First-principles data

Zr6O2N (Pnnm) | r2SCAN | bulk modulus: 168 GPa
K<sub>2</sub>Ag<sub>2</sub>ThTe<sub>4</sub> (potassium silver thorium telluride) (C2/m, no. 12) | r2SCAN+rVV10 | electron mass (along b): 0.43 m_e | electron mass (at 2° from c): 0.46 m_e | electron mass (at 2° from the normal to the bc plane): 2.6 m_e
V-Mn-Ir compound VMnIr<sub>6</sub> (P-6m2, no. 187) | r2SCAN | formation energy: -0.4 eV/atom
Ac<sub>2</sub>AuO<sub>2</sub> (actinium gold oxide) (I4/mmm, no. 139) | r2SCAN | states at the Fermi level: 0.34 per eV per atom